Simulation summary

| Compound | Case | Method | Remark | O 1s XPS binding energy shift (initial-state approximation) referenced to the mean of all O sites in the defect-free film [eV] | Initial-state O 1s core-level shift (CLS) from the same atom's binding energy in the pristine structure [eV] |
|---|---|---|---|---|---|
| amorphous In-Ga-Zn oxide (In:Ga:Zn = 2:1:3) | O atom (bonded to 2 In and 2 Zn; to 1 In and 2 Zn without the defect; 2.99 Å from the defect) at an O vacancy (charge 0; the missing O was bonded to 1 In and 3 Zn; nearest metals In at 1.4 Å, Zn at 1.9 Å, Zn at 2.0 Å, Zn at 2.2 Å and Zn at 3.2 Å) | DFT-r2SCAN | not checked against measurements; a learned potential made the glass; with the core hole its sign may differ | -0.20 | 0.04 |
| amorphous In-Ga-Zn oxide (In:Ga:Zn = 3:1:1) | O atom (bonded to 2 In and 1 Zn; 1.93 Å from the defect) at interstitial H (charge +1; as a hydroxyl; nearest metals Ga at 2.4 Å, Zn at 2.4 Å, Zn at 2.7 Å, In at 3.0 Å and In at 3.2 Å) | DFT-r2SCAN | not checked against measurements; a learned potential made the glass; without the cell's charged background, about 0.2 eV higher per unit of positive charge; with the core hole its sign may differ | 0.11 | 0.25 |
| amorphous In-Zn oxide (In:Zn = 1:2) | O atom (bonded to 5 Zn; 3.61 Å from the defect) at interstitial H (charge +1; as a hydroxyl; nearest metals Zn at 2.4 Å, Zn at 2.5 Å, In at 2.7 Å, In at 2.7 Å and Zn at 3.0 Å) | DFT-r2SCAN | not checked against measurements; a learned potential made the glass; without the cell's charged background, about 0.2 eV higher per unit of positive charge; with the core hole its sign may differ | 0.61 | 0.05 |
| amorphous In-Ga mixed oxide with a molar In-to-Ga ratio of 1:1 | O atom (neighbours Ga at 1.84 Å (which has 4 O), In at 2.08 Å (5 O), In at 2.14 Å (5 O); 3.66 Å from the defect) at an O vacancy (charge +2; the missing O was bonded to 1 In and 2 Ga; nearest metals Ga at 1.7 Å, Ga at 1.8 Å, In at 2.1 Å, Ga at 2.9 Å and Ga at 3.2 Å) | DFT-r2SCAN | not checked against measurements; a learned potential made the glass; includes a lasting rearrangement of the glass; without the cell's charged background, about 0.2 eV higher per unit of positive charge; with the core hole its sign may differ | 0.22 | 0.75 |
| amorphous oxide with a metal composition of In:Ga:Zn = 3:2:1 | O atom (bonded to 3 In and 1 Ga; 3.38 Å from the defect) at an O vacancy holding one H (charge +1; as H on metal; the missing O was bonded to 1 In, 1 Ga and 1 Zn; nearest metals Ga at 1.8 Å, Zn at 1.9 Å, In at 2.3 Å, Ga at 3.2 Å and Ga at 3.5 Å) | DFT-r2SCAN | not checked against measurements; a learned potential made the glass; without the cell's charged background, about 0.2 eV higher per unit of positive charge; with the core hole its sign may differ | 0.16 | -0.09 |
| amorphous Ga-Zn mixed oxide with a molar Ga-to-Zn ratio of 1:5 | O atom (bonded to 1 Ga and 2 Zn; 3.77 Å from the defect) at interstitial H (charge -1; as a hydroxyl; nearest metals Zn at 2.2 Å, Zn at 2.4 Å, Zn at 2.4 Å, Zn at 2.4 Å and Zn at 2.8 Å) | DFT-r2SCAN | not checked against measurements; a learned potential made the glass; it may ionize in a larger cell; metals trap two of the electrons, and in HSE06 such forms are almost never as stable as charge +1; includes a lasting rearrangement of the glass; without the cell's charged background, about 0.2 eV higher per unit of positive charge; with the core hole its sign may differ | -0.18 | 0.04 |
| amorphous Ga-Zn mixed oxide with a molar Ga-to-Zn ratio of 5:1 | O atom (bonded to 3 Ga and 1 Zn; 3.61 Å from the defect) at interstitial H (charge -1; as H on metal; nearest metals Ga at 1.6 Å, Ga at 1.7 Å, Ga at 2.8 Å, Ga at 3.0 Å and Ga at 3.1 Å) | DFT-r2SCAN | not checked against measurements; a learned potential made the glass; usually not the lowest form at this charge; without the cell's charged background, about 0.2 eV higher per unit of positive charge; with the core hole its sign may differ | 0.18 | -0.27 |
| amorphous In-Ga mixed oxide with a molar In-to-Ga ratio of 1:5 | O atom (bonded to 1 In and 2 Ga; 2.40 Å from the defect) at an O vacancy holding one H (charge -1; as H on metal; the missing O was bonded to 1 In and 2 Ga; nearest metals Ga at 1.6 Å, In at 1.7 Å, Ga at 2.2 Å, Ga at 3.3 Å and In at 3.4 Å) | DFT-r2SCAN | not checked against measurements; a learned potential made the glass; metals trap two of the electrons, and in HSE06 such forms are almost never as stable as charge +1; includes a lasting rearrangement of the glass; without the cell's charged background, about 0.2 eV higher per unit of positive charge; with the core hole its sign may differ | 0.06 | 0.28 |